Q: What does r2SCAN+SOC give for a freestanding sheet of AlSiTe [No. 166] (1 monolayer)?
A: The CBM depth below vacuum is 3.31 eV.